Calculated properties

Calculations on (Zn, Si)-codoped w-AlN with Zn on 12.5% and Si on 12.5% of cation sites (stress-free, one quasi-random Al36Zn6Si6N48 cell, single domain) with DFT (PBEsol) (remark: not checked against measurements) yield a stiffness tensor element c11 of 362 GPa, a stiffness tensor element c12 of 134 GPa, a stiffness tensor element c13 of 106 GPa, a stiffness tensor element c33 of 356 GPa and a stiffness tensor element c44 of 102 GPa.

With r2SCAN+rVV10, we obtain for the reaction [CHO2]* + Hf(NMe2)4 → NMe2* + [CHO2]Hf(NMe2)3* (Hf(NMe2)4 = tetrakis(dimethylamido)hafnium) at a full inhibitor layer of HCOOH (bound by HCOOH → CHO2* + ½ H2; 7.6 per nm²) on bare Ru(0001) surface (1.57 nm² cell) (remark: not checked against measurements; an inhibitor lifts off the surface, over an unknown barrier; includes a rearrangement of the surface) a TS energy relative to separated reactants of 1.34 eV and an activation energy Ea referenced to the adsorbed state of 2.32 eV.

With ωB97M-V//ωB97X-D3(BJ), we obtain for gaseous IrHF3 (name: trifluorohydridoiridium) an Ir 5d component of the MO hosting the attached electron after geometry relaxation of the anion of 82 %, a F 2p component of the MO hosting the attached electron after geometry relaxation of the anion of 17 % and a root-mean-square radius of the excess electron's orbital at the optimized anion geometry of 1.2 angstrom.

With B3LYP-D4/C-PCM, we obtain for the cleavage of the Ge–Ge bond in the Ge cluster model Ge(GeH3)F2-GeH3 by aqueous HF2⁻ (3 further explicit waters, etchant at 1 mol/L, associative path) (remark: this method missed its lab check; the vibrations don't confirm a saddle; B3LYP-D4 and ωB97M-V disagree, so the saddle may be misplaced; ωB97M-V's barriers for Ge and SiGe are far above those from measured etch rates) a free-energy increase ΔG at 25 °C between the two states identified by ωB97M-V as setting the barrier of 161.7 kJ/mol.

Calculations on randomly distributed substitutional Cl on N sites in Ta2N [P-3m1, No. 164] (6.1 per 100 lattice sites, or 18% of the N sites) with DFT (PBEsol) (remark: many defects may have changed form on relaxing; not fully relaxed) yield a density of states at the Fermi level of 0.47 states/(eV atom).

Calculations on CH3CH2CH3 adsorbed on the silicon-terminated (021) face of the C49 polymorph of TiSi2 (a axis shortest, b axis longest) with r2SCAN+rVV10//rev-vdW-DF2 (remark: the same calculation in rev-vdW-DF2 missed its lab check on binding energies) yield a Gibbs free energy change on adsorption (harmonic) at 200 °C and 10 Pa of 0.78 eV, a Gibbs free energy change on adsorption (harmonic) at 300 °C and 10 Pa of 0.98 eV and a Gibbs free energy change on adsorption (harmonic) at 400 °C and 10 Pa of 1.19 eV.

With HSE06 ΔSCF, we obtain for an Al atom (bonded to 5 O at 1.82 to 1.93 Å; 2.3 Å from the defect's centre; 4.2 Å into the amorphous Al2O3 from the interface at the N face (000-1) of GaN) at interstitial H (charge +1; 3.5 Å into the amorphous Al2O3 from the interface at the N face (000-1) of GaN) in a stack of Al2O3 on GaN(0001) (remark: atoms' shifts narrowly missed their lab check; one small model of the interface; the glass has partly ordered; includes a wider rearrangement of the stack; the frozen core made Al's shifts 12% off in test molecules) an EB(Al 2p, with defect) − EB(Al 2p, same atom without defect) of 0.22 eV.

With DFT (r2SCAN), we obtain for NiSi [Pnma, No. 62] (MnP-type structure, axes b < a < c, in tension along [011], other stresses relaxed) (remark: the structure may change to another form before the highest stress) a dilatation at 8.8% applied strain in tension of 3.6 %, a dilatation at 9.4% applied strain in tension of 3.8 %, a dilatation at 10% applied strain in tension of 4.0 %, a dilatation at 11.2% applied strain in tension of 4.3 %, a dilatation at 11.9% applied strain in tension of 4.4 % and a dilatation at 12.5% applied strain in tension of 4.6 %.